First-principles data

CdFe2O4 (cadmium ferrite) (I41/amd, no. 141) by CAM-B3LYP -> computed widest gap near the Fermi level 6.109 eV, computed gap between filled and empty levels 6.109 eV, largest spin moment on one atom 4.190 μB [experiment: CdFe2O4 (Fd-3m): band gap = 2.3 eV]
AsKLi2 (Pmmn, no. 59), Zn(Li), 1/32 substitution by DFT (LDA) -> computed widest gap near the Fermi level 0.507 eV, computed gap between filled and empty levels 0.000 eV
Mg4S5Se3Zn4 (P3m1, no. 156), P(Se) (site 3 of 3), 1/9 substitution by r²SCAN+rVV10 -> computed widest gap near the Fermi level 1.820 eV, computed gap between filled and empty levels 0.000 eV
Al3Ga4Sb7 (R3, no. 146), Ge(Ga) (site 2 of 2), 1/8 substitution by DFT (PBEsol) -> computed widest gap near the Fermi level 0.271 eV, computed gap between filled and empty levels 0.000 eV